Simulation summary

formula & system & functional & remark & reaction barrier from the adsorbed state [eV] & saddle-point energy relative to the isolated reactants [eV] \\
\hline
Si(100)-(2×1) with one Si–NH2 and one Si–H per dimer and all Si–NH2 sites along the same edge of the row & reaction N-H* + RuCp2 → N-Ru(C5H5)* + CpH (RuCp2 = bis(cyclopentadienyl)ruthenium), 1.18 nm² periodic slab model & rev-vdW-DF2//r²SCAN+rVV10 & r2SCAN+rVV10 missed its lab check on barriers; a higher saddle may lie on the way & 2.19 & 1.57 \\